{"compound": "bare (-111) surface of monoclinic ZrO2", "system": "O atom (bonded to H and C, and to Zr of the surface; donating an H bond to O) of intact adsorbed CF3COOH, 0.75 nm⁻² coverage", "method": "HSE06 ΔSCF on r2SCAN+rVV10 geometries", "remark": "its lab check passed, but had no case like this; at best metastable, as a reacted form is lower; a bond of the surface opens", "O 1s binding energy (referenced to the vacuum level of the adsorbate-free surface, calibrated to one measured line) [eV]": 537.97, "binding energy offset of the oxygen 1s photoemission peak from the substrate's own peak [eV]": 2.79}
{"compound": "amorphous In-Ga-Zn oxide (In:Ga:Zn = 1:4:1)", "system": "O atom (bonded to 1 In and 3 Ga at 1.87 to 2.60 Å), defect-free, quenched sample 4", "method": "r2SCAN meta-GGA", "remark": "such values missed their lab check; a learned potential made the glass", "oxygen-17 quadrupolar coupling C_Q [MHz]": 2.94, "EFG tensor asymmetry": 0.56}
{"compound": "amorphous phase of In-Ga-Zn-O with 3:2:1 cation stoichiometry", "system": "O atom (bonded to 2 In and 2 Ga; to 1 In and 2 Ga without the defect; 2.37 Å from the defect) at interstitial H (charge -1; as H on metal; nearest metals Ga at 1.7 Å, Ga at 1.9 Å, Ga at 2.8 Å, Ga at 2.9 Å and In at 3.3 Å)", "method": "r2SCAN meta-GGA", "remark": "such values missed their lab check; a learned potential made the glass; usually not the lowest form at this charge", "oxygen-17 quadrupolar coupling C_Q [MHz]": -2.75, "EFG tensor asymmetry": 0.33}
{"compound": "polar o-HfO2 with 6.25% of the cations replaced by Gd and 1.56% of the O sites left vacant as compensation", "system": "Hf30Gd2O63 SQS supercell, one configuration, matched to the polar phase's (111) plane at +1% biaxial strain, own lowest-energy orientation", "method": "r2SCAN meta-GGA", "remark": "not checked against measurements", "shortest edge length of the pseudo-cubic unit cell [Å]": 5.072, "intermediate pseudocubic lattice parameter [Å]": 5.111, "pseudocubic long-axis length [Å]": 5.286}